Calculations on a (10-11)-oriented Pd2AuBi4 surface (space group R-3m, rhombohedral) (7.8 Å slab) with r²SCAN+SOC yield a density of electronic states g(E) within roughly 0.2 eV on either side of the Fermi level of 0.314 states/eV per atom.
Calculations on a (010)-oriented TiW3 surface (space group Immm, orthorhombic) (8.9 Å slab) with HSEsol (remark: doubtful: it includes the strain energy of another functional's geometry) yield a surface energy of 3.47 J/m².